Computed values

DFT (r2SCAN) gives BeZn₄SeTe₄ (Imm2) ((100) biaxial strain, ε∥ = +1.5%, ε⊥ = 0) a calculated Eg^dir of 1.760 eV.
DFT (PBEsol) gives V2NbNi (P4/mmm) a frequency of the lowest Γ-point optical mode (negative values denote imaginary frequencies) of 134.4 cm⁻¹.
PET-OMat-S (machine-learned potential) gives Fe₄Al₃ (I4/mmm) (under uniaxial strain of +4.5% in the [001] direction) (remark: without LO-TO splitting) a highest Γ-point phonon frequency of 345 cm⁻¹.
rev-vdW-DF2 predicts that LuAgSSe (R-3m) (-3% (11-20) biaxial strain) has a calculated Eg^dir of 1.389 eV.
DFT-LDA gives ZnIn2SnN4 (I-42m) (remark: without LO-TO splitting) a highest Γ-point phonon frequency of 614 cm⁻¹.
DFT (r2SCAN) gives Ba₂SrLa₃Ca₆ (I4mm) (+1.5% (110) biaxial strain) a DOS within ~0.4 eV of EF of 1.431 states/eV per atom, a strain energy per atom of 1.338 meV/atom and a direction-averaged in-plane stress σip (positive for tension) of 0.319 GPa.
DFT (PBEsol) predicts that ordered Hf₀.₂₅Ti₀.₇₅N (Pmmm) has a ρ(300 K) of 19.6 uOhm cm.
LAK predicts that PbRuTeO₆ (P312) has a calculated E_gap of 0.46 eV.
WC predicts that Rb2KNaAu4Se2S2 (Imm2) (remark: doubtful: it includes the strain energy of another functional's geometry) has a heat of formation of -0.64 eV per atom.
SG4 predicts that MoRu₃Al₂ (P4/mmm) has a bulk modulus B0 of 245 GPa.
DFT (r2SCAN) gives Hf2NiAl3 (R-3m) an a-axis lattice constant of 5.214 angstrom, a c-axis lattice parameter of 12.30 angstrom, a density ρ of 8.543 g/cc and an average nearest-neighbor distance of 2.681 angstrom.
PBEsol+U predicts that AgMnAlTe₃ (Cm) (remark: not the ground state) has a magnetization M of 0.83 Bohr magnetons per atom.
HISS gives CsRbSn₂O₃ (R-3m) (-2.4% (10-10) biaxial strain) a calculated Eg^dir of 1.862 eV, a strain energy per atom of 5.637 meV/atom and a direction-averaged in-plane stress σip (positive for tension) of -1.594 GPa.
rSCAN predicts that MgAu₂Sn (P4/mmm) has a DOS within ~0.2 eV of EF of 0.316 states/eV per atom.
PET-MAD-S 1.6 (machine-learned potential) predicts that MgIn2Se4 (P-42m) (remark: without LO-TO splitting) has a highest Γ-point phonon frequency of 293 cm⁻¹.
SOGGA gives HfAgNiAl (P6₃mc) a DOS within ~0.2 eV of EF of 0.574 states/eV per atom.